Calculated properties

CaPbLa₂I₄ in Imm2 was studied in r²SCAN, where its density equals 5.09 g/cm^3, its energy above the convex hull of competing phases equals 128 meV/atom, its cohesive energy per atom equals 3.67 eV atom⁻¹ and its density of states at the Fermi level equals 0.09 per eV per atom.
Within r²SCAN, calcite-type CdCO₃ is found to have a density of 4.98 g/cm^3, an energy above the convex hull of competing phases of -186 meV/atom and a cohesive energy per atom of 4.95 eV atom⁻¹. As measured, it has a density of 5.03 g/cm³ (otavite).
Sc₂CCl in P6₃/mmc was studied in r2SCAN+rVV10, where its net magnetization equals 0.00 μB per atom.
CsSrPSeS3 in Pnma was studied in r2SCAN+rVV10, where its bulk modulus B_0 equals 25 GPa.